DFT results

formula, space group, method, result
Li2ZrTe3 (lithium zirconium telluride), C2/m, r²SCAN, "electronic permittivity 10.80; lowest optical vibration 40 cm⁻¹; highest vibration at Γ, with the longitudinal shift 280 cm⁻¹; largest principal refractive index 3.47; largest principal Born charge of Zr 7.10 e"
NaCaBiSe3 (sodium calcium bismuth selenide), Cm, an optimally tuned hybrid with spin-orbit coupling, theoretical band gap 1.66 eV